First-principles data

Task: estimate the hybrid DFT (HSE06) result for Li8BiMg48Sc7O64 [I4/mmm].
Answer: computed electronic band gap Eg with SOC included 4.36 eV

Q: What does hybrid DFT (HSE06) give for SiTe [R3m]?
A: The p-type Fermi surface complexity factor calculated with the HSE06 hybrid functional is 8.3, the HSE06 hole effective mass along the lightest direction is 0.10 m0, the maximum effective mass of holes over all directions with the HSE06 hybrid functional is 0.13 m0, the minimum same-k energy spacing between the topmost valence band and the next near the valence band maximum in HSE06 is 2.27 eV, the assured HSE06 complexity factor for holes is 8.3 and the assured DOS mass md* for holes from HSE06 is 0.44 m0.

Q: What does DFT (r2SCAN) give for an Al16Ni7Zr6(331) slab [Fm-3m] (spin polarization neglected)?
A: The surface formation energy is 2.00 J/m^2.

Q: What does r2SCAN+rVV10 give for the (102) surface of ZnGa2SiAs4 [I-42m]?
A: The surface formation energy is 0.90 J/m^2.

Task: estimate the DFT (r2SCAN) result for a CuGe2Li2(01-12) slab [R-3m].
Answer: work function 3.03 eV

Task: estimate the DFT (r2SCAN) result for an AuInSr(101) slab [Pnma].
Answer: work function 2.54 eV

Q: What does DFT (r2SCAN) give for a neutral S vacancy in Ag2TeS [Cmc21] (S-rich)?
A: The E_form is 0.34 eV.

Q: What does r2SCAN+rVV10 give for Ti3P-type Nb3Si?
A: The formation energy from the elements is -0.49 eV per atom.